DFT results

At the r2SCAN+rVV10 level, wurtzite Al0.67Sc0.33N(0001) sandwiched between short-circuited Ru(0001) electrodes (8 cation planes thick, ordered alloy with zigzag chains of the rarer cation, hcp Ru strained to fit the film, abrupt single-domain model, polarized from bottom to top, with one N moved from the film's outermost layer into the electrode at the bottom interface, one per 83 Å², neutral cell, planes counted from the interface that the polarization points away from) (remark: not checked against measurements) shows a layer-resolved out-of-plane cation–anion polar shift (cation layer 7) of 0.50 Å and a layer-resolved out-of-plane cation–anion polar shift (cation layer 8) of 0.55 Å.
According to r2SCAN+rVV10, Mg/Hf co-substituted AlN in the layered hexagonal phase, kept flat, with cation-site fractions of 8.33% and 8.33%, respectively (in-plane lattice fixed to that of wurtzite (0001) at -2% biaxial strain, one Al40Mg4Hf4N48 special quasirandom structure) has a cell volume per cation of 19.22 Å3, a unit-cell c/a ratio of 1.479 and an average biaxial film stress σ_f (compressive negative) of -43.6 GPa.
At the HSE06 band edges on the r2SCAN+rVV10 line-up level, a shorted capacitor of tetragonal (P4mm) PbZr0.5Ti0.5O3 (001) between TiN(001) electrodes (17 cation planes thick, ending in (Zr,Ti)O2, ordered alloy, rock-salt TiN strained to fit the film, abrupt single-domain model) (remark: this method missed its lab check; the electrode is strained by up to 5.5%; carriers spilled into the film in r2SCAN+rVV10, so barriers and fields reflect a pinned band edge, not the interface) shows an electron barrier Φ_e at the interface with negative bound polarization charge of 0.51 eV, an E_C − E_F at the interface that the polarisation points towards of -0.06 eV, a hole Schottky barrier height with polarization pointing away from the interface of 3.02 eV and a hole Schottky barrier height with polarization pointing toward the interface of 3.59 eV.
At the DFT (r2SCAN) level, Os interstitial migration in NbC [Fm-3m] shows a net Bader charge of the Os atom in the transition state of -0.01 e, a magnetic moment of Os at the transition state of 0 Bohr magnetons, a relaxation volume ΔV_rel at the transition state of 24.4 Å3, a minimum Os-C distance at the transition state of 1.93 Å and a minimum Os-Nb distance at the transition state of 2.16 Å.
At the LAK on r2SCAN geometries level, an O atom (bonded to 2 Ga and 2 Zn; 3.35 Å from the defect) at an O vacancy holding one H (charge +1; as H on metal; the missing O was bonded to 2 Ga and 1 Zn; nearest metals Ga at 1.6 Å, Ga at 2.0 Å, Zn at 2.5 Å, Zn at 3.1 Å and Zn at 3.3 Å) in amorphous Ga-Zn oxide (Ga:Zn = 1:1) (remark: such values missed their lab check; a learned potential made the glass) shows a ¹⁷O quadrupolar coupling constant C_Q of 3.68 MHz.
According to DFT (r2SCAN), a Ga atom (neighbours O at 1.82, 1.83, 1.87 and 1.88 Å; nearest metal Zn at 3.15 Å) in amorphous indium gallium zinc oxide with an atomic ratio of In:Ga:Zn = 2:1:3 (quenched, defect-free, sample ID 7) (remark: not checked against measurements; a learned potential made the glass) has an initial-state ΔBE(Ga 1s) vs. the Ga mean in the defect-free film of -0.10 eV.
According to PBEsol on HSE06 geometries, C on Al's site next to Mg on Al's site in alpha-Al2O3 [R-3c] (charge -1, spin 1/2, about C1 symmetry, nucleus: Mg with 6 O at 1.94 to 2.10 Å, part of the defect, 2.96 Å from the atom with the most spin) has a magnesium-25 quadrupole coupling constant eQV_zz/h of 6.79 MHz and a net unpaired spin inside the atomic Voronoi polyhedron of 0.003 electrons.
At the PBEsol ΔSCF on r2SCAN+rVV10 geometries level, a C atom (in C13H17HfO; bonded to H, 2 C and Hf; one of 8 alike) of the adsorbed product of the step N-H* + Hf(MeCp)2Me(OMe) → N-Hf(MeCp)2(OMe)* + CH4 on β-Si3N4 (0001) facet functionalized with NH2 at 6.0/nm² and NH at 6.0/nm² (adsorbed at a surface density of 0.67 × 10¹⁴ per cm²) (remark: not checked against measurements; the product may have lower forms) shows a core-level C 1s binding-energy shift (relative to C bonded to H, 2 C and Hf in gaseous Hf(MeCp)2Me(OMe), a mean over 4 such atoms) of -1.05 eV.
According to HSE06 ΔSCF on r2SCAN geometries, an O atom (neighbours Ga at 1.85 Å (which has 5 O), Ga at 1.91 Å (3 O), In at 2.12 Å (6 O); 2.61 Å from the defect) at an O vacancy holding one H (charge -1; as H on metal; the missing O was bonded to 2 Ga; nearest metals Ga at 1.4 Å, Ga at 1.7 Å, Ga at 2.6 Å, In at 2.9 Å and In at 3.5 Å) in a-InGaO (In:Ga = 1:2) (remark: not checked against measurements; a learned potential made the glass; metals trap two of the electrons, and in HSE06 such forms are almost never as stable as charge +1; without the cell's charged background, about 0.2 eV higher per unit of positive charge) has an O 1s chemical shift in binding energy, referenced to the average of all O sites in the defect-free film of -0.48 eV.
At the hybrid DFT (HSE06) level, Ag(i) in zinc-blende BN (remark: a lower state may be missing; this method missed its lab check) shows a most positive stable charge of 2 e.
At the DFT (r2SCAN) level, the I(Te)-V(Cd) associate in zinc-blende CdTe [F-43m] (charge state -1) shows a ⟨q_Bader⟩ over 3 Te atoms at 3.3 Å from the defect centre of -0.52 e, a ⟨q_Bader⟩ over 3 Cd atoms at 3.7 Å from the defect centre of 0.63 e, a ⟨q_Bader⟩ over 6 Cd atoms at 4.8 Å from the defect centre of 0.58 e and a ⟨q_Bader⟩ over 3 Cd atoms at 5.7 Å from the defect centre of 0.58 e.
According to DD-r2SCAN, Ca on Ga's site next to interstitial F in wurtzite GaN [P63mc] (in its lowest form at each charge) (remark: not checked against measurements) has a lowest principal value of the elastic dipole tensor for q = -1, E_F = E_VBM (positive = expansive) of 20.8 eV, a middle eigenvalue of the elastic dipole tensor, charge state -1, E_F at the valence band maximum (positive for lattice expansion) of 23.9 eV and an elastic dipole tensor, max. principal value (q = -1, E_F at VBM, > 0 for expansion) of 24.9 eV.
According to hybrid DFT (HSE06), Ta substituting for Hf near the a-HfO2/a-SiO2 interface (0.1 Å into the amorphous HfO2 from interface 2, at a site bonded to 7 O, Fermi level at the VBM of amorphous HfO2, against bcc Ta and hcp Hf) (remark: one site in one model; includes a wider rearrangement of the stack; not converged with the cell's size; a hybrid's energy for a metal is a doubtful reference; not checked against measurements) has a ΔE_f, charge state -2 of 12.06 eV, a ΔE_f, charge state -3 of 16.69 eV and a ΔE_f, charge state -4 of 22.19 eV.
According to DFT (r2SCAN), a Ga atom (neighbours O at 1.87, 1.90, 1.96 and 1.98 Å; H at 1.61 Å; nearest metal Ga at 2.75 Å; 1.61 Å from the defect) at an O vacancy with two H 3.9 and 4.1 Å away (charge 0; as two H on metals; the missing O was bonded to 3 Ga; the metals nearest to the vacant site are Ga at 2.1 Å, Ga at 2.1 Å, Ga at 2.8 Å, Ga at 2.9 Å and Ga at 2.9 Å) in a-InGaO (In:Ga = 1:5) (remark: not checked against measurements; a learned potential made the glass; includes a lasting rearrangement of the glass; with the core hole its sign may differ) has an initial-state ΔBE(Ga 1s) vs. the Ga mean in the defect-free film of -0.58 eV and a ΔE_B(Ga 1s, initial state) with respect to the same site in the defect-free cell of -0.68 eV.
At the r2SCAN molecular dynamics level, the recoil ejection of W from the surface of initially clean W(110) with 4.7 O atoms added per nm² (outward normal kick, W site with 10 W-W and 2 W-O bonds to the surface, 1.15 Å down from the uppermost atom, 0.85 nm² surface cell at 0 K) (remark: this method missed its lab check on differences between elements' cohesive energies; the free atom's calculated spin isn't the real one's; it probably has to squeeze past another atom; from the kinematics of one elastic head-on hit from behind, so not a sputtering threshold) shows a minimum He ion energy needed to transfer the threshold recoil energy of 147 eV, a minimum Ne ion energy needed to transfer the threshold recoil energy of 34.4 eV, a minimum Ar ion energy needed to transfer the threshold recoil energy of 20.9 eV, a minimum Kr ion energy needed to transfer the threshold recoil energy of 14.2 eV, a minimum Xe ion energy needed to transfer the threshold recoil energy of 12.6 eV and a critical electron-beam energy for recoil ejection of 634 keV.
According to RPBE//r2SCAN+rVV10, the etch step (*O)2Si(OH)2 + H2O(g) + H2O(g) → (*O)Si(OH)3 + *OH + H2O(g) (H2O breaking the Si-O back bond, with a second H2O as the proton's relay; once the site has reacted with 1 H2O) on amorphous SiO2 surface with 1.4 free OH/nm² (Si site, reactant r(Si-O) = 1.61, 1.62, 1.63, 1.63 Å, rupture of the 1.63 Å bond, A_cell = 1.45 nm²) (remark: not checked against measurements; a better way to the gas may need less; one patch of a glass that a learned potential made; one site of one small amorphous model; the surface is metastable, as it has a lower form) has a desorption energy of the gas-phase product of 0.10 eV.